Computed values

[HISS] Sr3AsBr3 (Pm-3m, cubic): lowest q = 0 optical phonon frequency ν_opt (minus sign if imaginary) = 34.79 cm^-1
[DFT-PBEsol] Mo2TiSi3 (Amm2), -1.5% uniaxial strain along [010]: lowest q = 0 optical phonon frequency ν_opt (minus sign if imaginary) = 97.15 cm^-1
[DFT-PBEsol] AuZrAsO5 (C2/c, monoclinic): lowest q = 0 optical phonon frequency ν_opt (minus sign if imaginary) = -152.2 cm^-1, average high-frequency dielectric constant = 4.878, long-wavelength index of refraction (isotropic average) = 2.209
[GFN1-xTB (tight binding)] GeBi4Te7 (P-3m1, trigonal): lowest q = 0 optical phonon frequency ν_opt (minus sign if imaginary) = -152.5 cm^-1
[BEEF-vdW] CrFeCoSi (F-43m): lowest q = 0 optical phonon frequency ν_opt (minus sign if imaginary) = 255.1 cm^-1
[hybrid DFT (HSE06)] Ni2CuGa (P4/mmm, tetragonal), +6.75% shear strain between [110] and [001]: lowest q = 0 optical phonon frequency ν_opt (minus sign if imaginary) = 144.7 cm^-1
[hybrid DFT (HSE06)] BaSrAgBi (F-43m, cubic), +4.5% biaxial strain in the (111) plane, other dimensions held: lowest q = 0 optical phonon frequency ν_opt (minus sign if imaginary) = 40.84 cm^-1
[MACE-MPA-0 (machine-learned potential)] ZrAlSe (P4/nmm, tetragonal): lowest q = 0 optical phonon frequency ν_opt (minus sign if imaginary) = 87.30 cm^-1